Simulation summary

Q: What does DD-RSH-CAM give for W on Hf's site in monoclinic HfO2 (P21/c) (remark: spin-orbit coupling matters here, and is left out; less sure for a partly filled d or f shell)?
A: The transition level above valence band (+2/+1) is 3.33 eV, the transition level below conduction band (+2/+1) is 3.45 eV, the transition level above valence band (+1/0) is 3.99 eV and the transition level below conduction band (+1/0) is 2.80 eV.

Q: What does HSE06 give for a P substitutional on Zr in baddeleyite (zirconium oxide) (remark: the host's gap may be too narrow; this method missed its lab check)?
A: The transition level above valence band (+1/-1) is 3.30 eV and the transition level below conduction band (+1/-1) is 1.97 eV.

Task: estimate the DD-RSH-CAM result for interstitial Au in C (Fd-3m) (remark: a lower state may be missing; not converged with the cell's size; spin-orbit coupling matters here, and is left out; less sure for a partly filled d or f shell; a charge may not be stable; the guest may have taken a host atom's site; this method missed its lab check).
Answer: transition level above valence band (+1/0) 3.29 eV, transition level below conduction band (+1/0) 2.27 eV, transition level above valence band (0/-1) 3.30 eV and transition level below conduction band (0/-1) 2.25 eV

Task: estimate the r2SCAN+rVV10 with HSE06 band edges result for Cr at an interstitial site in arsenic(III) selenide (C2/m, #12) (remark: a lower state may be missing; less sure for a partly filled d or f shell; a charge may not be stable; this method missed its lab check).
Answer: transition level above valence band (0/-1) 1.00 eV and transition level below conduction band (0/-1) 0.06 eV

Task: estimate the DD-RSH-CAM + a hydrogenic model with r2SCAN's band mass result for B at an interstitial site in indium(III) nitride (remark: an unsure finite-size correction; a lower state may be missing; this method missed its lab check).
Answer: transition level above valence band (+3/+2) 0.63 eV, transition level below conduction band (+3/+2) 0.05 eV, transition level above valence band (+2/+1) 0.66 eV, transition level below conduction band (+2/+1) 0.02 eV, transition level above valence band (+1/0) 0.68 eV and transition level below conduction band (+1/0) 0.00 eV

When SiC (4H, P63mc) is measured, the defect level below the conduction band is 0.16 eV (for Ti, acceptor, cubic site) and the defect level below the conduction band is 0.11 eV (for Ti, acceptor, electron trap, one of two levels).
Q: What does DD-RSH-CAM give for a Ti substitutional on C in 4H-carborundum (P63mc, #186) (substitutional site 2b, coordination number 4 with Si ligands, mean bond length at the site 1.88 Å) (remark: less sure for a partly filled d or f shell; this method missed its lab check)?
A: The transition level above valence band (0/-1) is 3.13 eV and the transition level below conduction band (0/-1) is 0.21 eV.

Task: estimate the HSE06 result for a single N-for-O substitution in an amorphous oxide with cation composition In:Ga:Zn = 3:2:1 (O site originally coordinated by Ga (1.84 Å) and two In (2.08 and 2.11 Å)) (remark: a learned potential made the glass; not checked against measurements, and a related check on crystals missed; one site in one model).
Answer: transition level above valence band (+1/-1) 2.10 eV

Task: estimate the r2SCAN result for amorphous gallium zinc oxide (5:1 Ga:Zn) with one O replaced by N (on a threefold-coordinated O site with Ga neighbors at 1.84, 1.92 and 1.96 Å in the pristine host) (remark: a learned potential made the glass; not checked against measurements, and a related check on crystals missed; one site in one model).
Answer: transition level above valence band (+1/-1) 1.01 eV

Q: What does HSE06 give for Mo on Ge's site in rutile GeO2 (P42/mnm) (in its lowest form at each charge) (remark: not checked against measurements)?
A: The transition level above valence band (+1/0) is 2.45 eV, the pressure coefficient of the transition level's height above the valence band (+1/0) is 8 meV/GPa and the pressure coefficient of the transition level's depth below the conduction band (+1/0) is 45 meV/GPa.

Q: What does HSE06 give for Ti_Mo + H adatom pair in a suspended 2H-MoTe2 monolayer (remark: the same atoms are lower as another defect; such values missed their lab check)?
A: The transition level above valence band (+1/0) is -0.06 eV, the transition level below conduction band (+1/0) is 1.63 eV, the transition level relative to the vacuum level (+1/0) is -5.28 eV, the transition level above valence band (0/-1) is 0.64 eV, the transition level below conduction band (0/-1) is 0.93 eV and the transition level relative to the vacuum level (0/-1) is -4.57 eV.

Task: estimate the DD-RSH-CAM result for an Au substitutional on Mo in 2H-molybdenum(IV) sulfide (remark: spin-orbit coupling matters here, and is left out; less sure for a partly filled d or f shell).
Answer: transition level above valence band (0/-1) 0.69 eV and transition level below conduction band (0/-1) 0.78 eV

Task: estimate the r2SCAN+rVV10 with HSE06 band edges result for Mo at an interstitial site in h-boron nitride (P63/mmc, #194) (remark: a lower state may be missing; less sure for a partly filled d or f shell; the host's gap may be too narrow).
Answer: transition level above valence band (+1/0) 2.71 eV and transition level below conduction band (+1/0) 2.80 eV

Q: What does DD-RSH-CAM give for Nb on Si's site in α-quartz SiO2 (P3221) (remark: less sure for a partly filled d or f shell; the carriers may be the host's own; the host's gap may be too wide; this method missed its lab check)?
A: The transition level above valence band (0/-2) is 9.10 eV and the transition level below conduction band (0/-2) is 1.82 eV.

Q: What does r2SCAN give for Ga on Al's site next to O on N's site in wurtzite AlN (P63mc) (in its lowest form at each charge) (remark: not checked against measurements)?
A: The transition level above valence band (+1/-1) is 3.98 eV, the pressure coefficient of the transition level's height above the valence band (+1/-1) is 16 meV/GPa and the pressure coefficient of the transition level's depth below the conduction band (+1/-1) is 26 meV/GPa.

Q: What does G₀W₀@r2SCAN + r2SCAN relaxation energies give for a Ru substitutional on Ti in anatase titania (I41/amd, #141) (remark: less sure for a partly filled d or f shell; a charge may not be stable; the host's gap is unsure; a doubtful quasiparticle; not converged with the cell's size; not checked against measurements)?
A: The transition level above valence band (-1/-2) is 3.35 eV.

Task: estimate the HSE06 result for Zr on S's site in free-standing monolayer 1T-ZrS2 (remark: the same atoms are lower as another defect; a charge is only barely stable; such values missed their lab check).
Answer: transition level above valence band (0/-1) 2.02 eV, transition level below conduction band (0/-1) 0.03 eV and transition level relative to the vacuum level (0/-1) -5.08 eV